{"compound": "ordered Sb2S1.5Te1.5", "space_group": "R3m", "method": "MACE-MPA-0+D3(BJ) (machine-learned potential)", "volume per atom [Å³ per atom]": 28}
{"compound": "ordered In0.5Ga0.5As", "space_group": "Pmn21", "method": "PET-OMat-S (machine-learned potential)", "volume per atom [Å³ per atom]": 27}
{"compound": "TiHfCN", "space_group": "R-3m", "system": "+2% strain applied along the [11-20] axis", "method": "PET-OMAD-S (machine-learned potential)", "volume per atom [Å³ per atom]": 11}
{"compound": "NaTlO (sodium thallium oxide)", "space_group": "P63mc", "system": "+0.5% isotropic strain within the (0001) plane", "method": "PET-OMat-S (machine-learned potential)", "volume per atom [Å³ per atom]": 21}
{"compound": "Fe-Co-Pt-Ni compound Fe3Co4PtNi4", "space_group": "Pmm2", "method": "LDA", "volume per atom [Å³ per atom]": 11}
{"compound": "TiNbO4 (titanium niobium oxide)", "space_group": "Cmmm", "method": "PBE", "volume per atom [Å³ per atom]": 11}
{"compound": "AlB2N2Sb", "space_group": "Cm", "method": "LDA", "volume per atom [Å³ per atom]": 15}
{"compound": "MgPt", "space_group": "P213", "system": "-1% biaxial strain in the (001) plane", "method": "SevenNet-l3i5 (machine-learned potential)", "volume per atom [Å³ per atom]": 16}
{"compound": "nickel orthotitanate", "space_group": "Fd-3m", "method": "PBEsol", "volume per atom [Å³ per atom]": 10}
{"compound": "Sc2Ge2Te5", "space_group": "P-3m1", "system": "-3.6% strain applied along the [0001] axis", "method": "rev-vdW-DF2", "volume per atom [Å³ per atom]": 28}
{"compound": "HfNiSi (hafnium nickel silicide)", "space_group": "F-43m", "method": "r²SCAN", "volume per atom [Å³ per atom]": 16}
{"compound": "ordered Si0.5Sn0.5", "space_group": "Cm", "method": "revPBE", "volume per atom [Å³ per atom]": 22}